Simulation summary

Formula; System; Functional; Remark; Core-level Zn 2p3/2 binding-energy shift (relative to Zn bonded to 2 C in gaseous ZnMe2, after adding the adsorbate-free surface's work function) [eV]
bare Mo(110); "Zn atom (in CH3Zn; bonded to C, and to 3 Mo of the surface) of reacted ZnMe2 (split into CH3Zn (on Mo) and CH3 (on Mo)), coverage 0.89 per nm²"; RPBE ΔSCF on r2SCAN+rVV10 geometries; "not checked against measurements; other products may be lower"; -3.17